Q: What does r2SCAN meta-GGA give for a Si dangling bond (backed by two Si and one O) with added H near the interface of HfO2/SiO2 on Si(001) (distance from interface 1 0.6 Å, within Si, upper (001) face adjoining SiO2) (remark: one site in one model; shallow levels aren't counted; a lower structure may be missing)?
A: The thermodynamically stable charge state across the entire band gap of Si is 0.00 e.